Computed values

Zn2BeO3 (zinc beryllium oxide) (space group #44), beryllium monovacancy (VBe), optimal growth conditions for forming the defect | r2SCAN with HSE06 band edges (remark: further charges may be stable) | defect formation energy E^f for a mid-gap Fermi level: 3.16 eV
NaZnP (space group P4/nmm), Na vacancy, in the growth that favours it most | r2SCAN with HSE06 band edges | defect formation energy E^f for a mid-gap Fermi level: 0.13 eV